compound  symmetry  system  measured  theory  result
Zn2PBr  #187  -  -  WC  electronic DOS in a window of about ±0.2 eV centered on the Fermi energy 0.155 states/eV per atom; mean carrier speed at the Fermi energy 3.416 10⁵ m/s
t-hafnia  -  -1.5% [100] uniaxial strain  unstrained HfO2 (phase not stated): band gap 5.8 eV (approximate)  GW (G₀W₀@LDA)  calculated energy gap 6.38 eV